Computed values

r2SCAN molecular dynamics gives the recoil ejection of Al from the surface of clean Al(111) + 3.6 O/nm² (outward kick perpendicular to the surface on the Al atom (6 Al-Al plus 2 Al-O surface bonds, 0.61 Å below the top atom), 0.83 nm² supercell at 0 K, one trajectory after 6.779 eV recoil) an outward z-displacement of Al at time 7.82 fs of 0.54 Å, an outward z-displacement of Al at time 15.87 fs of 1.08 Å, an outward z-displacement of Al at time 22.83 fs of 1.52 Å, an outward z-displacement of Al at time 31.91 fs of 2.06 Å, an outward z-displacement of Al at time 42.25 fs of 2.59 Å and an outward z-displacement of Al at time 52.24 fs of 3.03 Å.